Simulation summary

When BaSiH3 in C2/m is calculated with HSE06, the V/N is 17.1 Å³/atom.

We ran r²SCAN on CaFe2S4 in C2/c and found that its ΔEf is -1.01 eV per atom.

We ran HSE06 on LiCaGaN2 in P21/c and found that its theoretical direct gap Eg^dir is 3.50 eV.

When Cs₅Au₃O₂ in Pbam is calculated with r²SCAN+rVV10, the V/N is 33.0 Å³/atom.

When ordered AlAs₀.₂₅P₀.₇₅ in Pm is calculated with r²SCAN with spin-orbit coupling, the CBM spin splitting (r2SCAN) is 0.000 meV, the Rashba parameter at the conduction band minimum (r2SCAN) is 0.03 eV Å and the valley splitting energy at the top of the valence band with the r2SCAN meta-GGA is 0.000 meV.

When Rh₃Te₈ in R3̄ is calculated with r²SCAN+rVV10, the V/N is 24.5 Å³/atom.

When YHfNbO₆ in Pc is calculated with PBE, the V/N is 12.2 Å³/atom.

We ran r²SCAN on MnSiB in Pnma and found that its V/N is 9.5 Å³/atom.

We ran r²SCAN+rVV10 on Sr4FeO5 in Pmmm and found that its largest atom-resolved magnetic moment is 3.22 μB, its magnetization is 0.00 T and its energy by which FM order is favored over the best competing order is -109 meV per magnetic atom.

We ran r²SCAN+rVV10 on Gd₃CNF₂ in P3̄m1 and found that its ρ is 8.11 g cm⁻³, its E_compound − E_competing phases is 68 meV per atom and its atomisation energy per atom is 6.22 eV per atom.

When V₅Co₂Ir in P4̄m2 is calculated with r²SCAN, the largest atom-resolved magnetic moment is 1.10 μB, the magnetization is 0.00 T, the absolute spin polarisation at the Fermi level is 0.0 % and the energy by which FM order is favored over the best competing order is -4.9 meV per magnetic atom.

When Au₄SiO₄ in P4₂/nmc is calculated with r²SCAN, the theoretical VBM–CBM gap is 0.97 eV.

We ran r²SCAN+U on NiSb2Si2O10 in P21/c (remark: the magnetic order is undecided) and found that its net spin moment is 0.13 Bohr magnetons per atom.

We ran r²SCAN on TlHg₂GaSe₄ in P4̄2₁c and found that its V/N is 28.6 Å³/atom.

When Zr2Cd4O in P-3m1 is calculated with r²SCAN, the V/N is 19.1 Å³/atom.

When Fe₂IrO₆ in P4₂/mnm is calculated with r²SCAN, the degree of spin polarisation of a current flowing in the best direction is 21 %, the maximum altermagnetic splitting ΔE_max is 0.75 eV, the mean altermagnetic band splitting is 0.079 eV and the energy of the lowest non-altermagnetic order relative to the lowest altermagnetic order is 1.7 meV per magnetic atom.